Computed values

PET-OMat-S (machine-learned potential) predicts that HfWN$_2$ (P$\bar{6}$) has a lowest optical phonon at the zone centre (negative if imaginary) of 137.4 cm⁻¹.
Stillinger-Weber (force field) predicts that CdHgSTe (P3m1) (under biaxial strain of +1% in the (0001) plane) has a lowest optical phonon at the zone centre (negative if imaginary) of 55.59 cm⁻¹.
DFT-LDA predicts that YSc2N3 (P-3m1) has a lowest optical phonon at the zone centre (negative if imaginary) of 157.5 cm⁻¹.
GFN1-xTB (tight binding) gives Pb4SSe3 (P4/mmm) (-1.5% uniaxial strain along [001]) a lowest optical phonon at the zone centre (negative if imaginary) of -93.44 cm⁻¹.
DFT (PBEsol) gives CuAu-ordered InGaSb$_2$ (under uniaxial strain of -2% in the [110] direction) a lowest optical phonon at the zone centre (negative if imaginary) of 40.85 cm⁻¹.
DFT-LDA gives HfTiO4 (I-4m2) (at 20 GPa) (remark: doubtful) a lowest optical phonon at the zone centre (negative if imaginary) of 74.11 cm⁻¹.
DFT (PBEsol) predicts that RbCdBr$_3$ (Pm$\bar{3}$m) has a lowest optical phonon at the zone centre (negative if imaginary) of 23.59 cm⁻¹ and a birefringence (extraordinary less ordinary index) of 0.000.
DFT (PBE) gives L12 Pd$_3$Fe (Pm$\bar{3}$m) a lowest optical phonon at the zone centre (negative if imaginary) of 125.4 cm⁻¹.